First-principles data

Ru(0001) with 4.0 F per nm² on its terrace, etch step *RuOF2 + *F → RuOF3(g) (the Ru is an adatom, and takes F from the terrace), 1.01 nm² cell by r2SCAN+rVV10 (remark: other bonds change too) → Bader charge of the reacting F at the TS -0.63 e